Crystal, Symmetry, Case, Theory, Remark, Surface energy [J/m2]
CoTe2(1 1 0) slab, C2/m, thickness t = 10.0 Å, MS-PBEl, doubtful: it includes the strain energy of another functional's geometry, 0.8
Ni2PtTi2(1 0 0) slab, P4/mbm, thickness t = 10.1 Å, HISS, doubtful: it includes the strain energy of another functional's geometry, 2.6
As4GaIn3(11-20) slab, P3m1, thickness t = 4.2 Å, rev-vdW-DF2, doubtful: it includes the strain energy of another functional's geometry, 0.5
CsF5Rb4(1 0 0) slab, C2/m, thickness t = 11.6 Å, PET-MAD-S 1.6 (machine-learned potential), -, 0.5
Cu3Mg3Y(0001) slab, P6_3/m, thickness t = 6.5 Å, r2SCAN, -, 1.1
ScPdGa, Pnma, "(001) surface, 11.2 Å film", PBEsol, -, 2.0
Y4Ga2N, I4/mmm, "(001) surface, 14.8 Å film", r²SCAN+D3(BJ)+SOC, doubtful: it includes the strain energy of another functional's geometry, 0.9
Cs2Se4TlV(0 0 1) slab, I-42m, thickness t = 11.5 Å, r2SCAN, -, 0.2
AsCoO6Sr(11-20) slab, P312, thickness t = 7.3 Å, PBEsol+U, doubtful: it includes the strain energy of another functional's geometry, 0.9
CoFeGe2Sc(1 0 0) slab, I-4m2, thickness t = 3.9 Å, HSE06, doubtful: it includes the strain energy of another functional's geometry, 0.9
C3Si2W(0 1 0) slab, Imm2, thickness t = 19.1 Å, PBEsol, -, 1.5
AlGa2InO6(0 0 1) slab, C2/c, thickness t = 7.8 Å, HSE06, -, 1.4
CrCu3Pd3(0001) slab, P6_3/m, thickness t = 8.8 Å, PET-OMat-S (machine-learned potential), not the ground state, 1.3
pyrite-type GeN2(1 1 0) slab, -, thickness t = 8.3 Å, WC, doubtful: it includes the strain energy of another functional's geometry, 2.6
Nb2Ni, I4/mcm, "(100) surface, 9.2 Å film", HSE06, doubtful: it includes the strain energy of another functional's geometry, 2.6
Rh5V4(1 0 0) slab, I4/mmm, thickness t = 8.0 Å, LDA, doubtful: it includes the strain energy of another functional's geometry, 3.1
Ba6CaSr8(10-11) slab, R-3, thickness t = 8.6 Å, PET-OMAD-S (machine-learned potential), -, 0.3
AlGa2(0 0 1) slab, P4/mmm, thickness t = 6.1 Å, HSE06, doubtful: it includes the strain energy of another functional's geometry, 0.5
SrPdTe, I41md, "(110) surface, 9.4 Å film", PET-OMAD-S (machine-learned potential), -, 0.6
Fr2RbSb(0001) slab, P6_3/mmc, thickness t = 6.0 Å, HSE06, -, 0.1
SrAu5Zn, I-4m2, "(100) surface, 7.1 Å film", r2SCAN, -, 0.9
AuNi3Zn2(1 1 0) slab, P4/mmm, thickness t = 5.9 Å, PBEsol, -, 1.8
FePd3Ti4(1 1 0) slab, P4/mmm, thickness t = 4.0 Å, PBEsol, -, 2.0
Au3BiMg2(1 1 0) slab, P4/mmm, thickness t = 9.4 Å, r2SCAN, -, 0.6
CoFe(1 1 0) slab, Pm-3m, thickness t = 7.9 Å, r2SCAN, -, 2.7
CdS2Zn(0 1 0) slab, Pmc2_1, thickness t = 6.9 Å, PBEsol, -, 0.4
Ir7Rh3(0 1 0) slab, C2/m, thickness t = 5.7 Å, LDA, doubtful: it includes the strain energy of another functional's geometry, 3.7
Br3FeTl(0 0 1) slab, Pnma, thickness t = 7.5 Å, PBEsol, -, 0.1
CNbTa3(1 1 0) slab, C2/m, thickness t = 12.5 Å, HSE06, doubtful: it includes the strain energy of another functional's geometry, 3.3
Co3GaSc2(10-10) slab, P6_3/mmc, thickness t = 4.3 Å, r2SCAN, -, 1.8
IrPtGe2, P21/m, "(001) surface, 6.2 Å film", HSE06, doubtful: it includes the strain energy of another functional's geometry, 1.5
As2Cr3Fe3Ge(10-10) slab, P-62m, thickness t = 20.4 Å, PET-OMat-S (machine-learned potential), -, 1.6